Computed values

| Formula | Space group | System | Functional | Frequency at which the normalised accumulated lattice thermal conductivity for 100 nm crystallites reaches 50% [cm-1] | Frequency at which the normalised accumulated lattice thermal conductivity for 100 nm crystallites reaches 90% [cm-1] |
|---|---|---|---|---|---|
| Al1 Bi1 O6 Te1 | P312 | at 300 K | DFT (r2SCAN) | 105 | 355 |